compound & case & functional & remark & result \\
\hline
non-crystalline In–Ga–Zn oxide with [In]:[Ga]:[Zn] = 1:3:2 & without defects & r2SCAN with semicore states & such values missed their lab check; a learned potential made the glass & ¹⁷O ⟨abs(C_Q)⟩ (mean over 8 quenched cells) 4.20 MHz; ¹⁷O NMR quadrupolar coupling C_Q (mean absolute value, minimum over 8 melt-quench models) 3.91 MHz; site-averaged absolute NQCC (C_Q) of O-17, maximum among 8 quenched structures 4.43 MHz; 1σ variation of the mean ¹⁷O C_Q magnitude across 8 quenched samples 0.16 MHz; mean magnitude of the ⁶⁷Zn nuclear quadrupole coupling constant C_Q, averaged over 8 quenched samples 22.5 MHz; mean size of the quadrupole coupling C_Q of ⁶⁷Zn, lowest of 8 quenched samples 20.5 MHz \\
amorphous In-Ga-Zn oxide (In:Ga:Zn = 5:1:6) & 90 O atoms, defect-free, quenched sample 6 & DFT (r2SCAN) & such values missed their lab check; a learned potential made the glass & mean absolute ¹⁷O quadrupolar coupling constant C_Q over all sites 2.92 MHz; mean absolute ¹⁷O quadrupolar coupling constant C_Q over the 24 sites coordinated by 3 metal atoms 4.06 MHz; mean absolute ¹⁷O quadrupolar coupling constant C_Q over the 65 sites coordinated by 4 metal atoms 2.50 MHz \\
amorphous indium zinc oxide with an atomic In:Zn ratio of 1:1 & 90 O atoms, defect-free, melt-quenched sample 7 & DFT (r2SCAN) & such values missed their lab check; a learned potential made the glass & mean absolute ¹⁷O quadrupolar coupling constant C_Q over all sites 2.89 MHz; mean absolute ¹⁷O quadrupolar coupling constant C_Q over the 21 sites coordinated by 3 metal atoms 4.55 MHz; mean absolute ¹⁷O quadrupolar coupling constant C_Q over the 69 sites coordinated by 4 metal atoms 2.38 MHz \\
amorphous indium gallium oxide with an atomic In:Ga ratio of 1:2 & 108 O atoms, defect-free, melt-quenched sample 4 & HSE06 on r2SCAN geometries & such values missed their lab check; a learned potential made the glass & mean absolute ¹⁷O quadrupolar coupling constant C_Q over all sites 4.68 MHz; mean absolute ¹⁷O quadrupolar coupling constant C_Q over the 79 sites coordinated by 3 metal atoms 5.35 MHz; mean absolute ¹⁷O quadrupolar coupling constant C_Q over the 27 sites coordinated by 4 metal atoms 2.61 MHz \\
amorphous indium zinc oxide with an atomic In:Zn ratio of 1:3 & without defects & HSE06 on r2SCAN geometries & such values missed their lab check; a learned potential made the glass & ¹⁷O ⟨abs(C_Q)⟩ (mean over 7 quenched cells) 2.55 MHz; ¹⁷O NMR quadrupolar coupling C_Q (mean absolute value, minimum over 7 melt-quench models) 2.43 MHz; site-averaged absolute NQCC (C_Q) of O-17, maximum among 7 quenched structures 2.69 MHz; 1σ variation of the mean ¹⁷O C_Q magnitude across 7 quenched samples 0.11 MHz; mean magnitude of the ⁶⁷Zn nuclear quadrupole coupling constant C_Q, averaged over 7 quenched samples 21.0 MHz; mean size of the quadrupole coupling C_Q of ⁶⁷Zn, lowest of 7 quenched samples 19.4 MHz \\
amorphous gallium zinc oxide with an atomic Ga:Zn ratio of 1:2 & 84 O atoms, defect-free, melt-quenched sample 3 & HSE06 on r2SCAN geometries & such values missed their lab check; a learned potential made the glass & mean absolute ¹⁷O quadrupolar coupling constant C_Q over all sites 3.81 MHz; mean absolute ¹⁷O quadrupolar coupling constant C_Q over the 37 sites coordinated by 3 metal atoms 5.05 MHz; mean absolute ¹⁷O quadrupolar coupling constant C_Q over the 47 sites coordinated by 4 metal atoms 2.84 MHz \\